Computed values

r2SCAN ΔSCF on r2SCAN+rVV10 geometries predicts that a surface Ga atom (bonded to 3 O, and to O of the adsorbate; 1.2 Å below the adsorbate-free surface's top heavy atom) beside intact adsorbed AlMe2(OiPr) on InGaZnO4 (amorphous, 6.9 surface OH per nm²) (coverage = 0.86/nm2) (remark: its lab check passed, but had no case like this; one small patch, and a learned potential made the glass; the surface is metastable, as it has a lower form; its calibration, in a metal, may not carry over; a bond of the surface opens) has a Ga 2p3/2 core-electron binding energy (CEBE) from the adsorbate-free substrate's vacuum level on a scale anchored to one measured line of 1122.33 eV.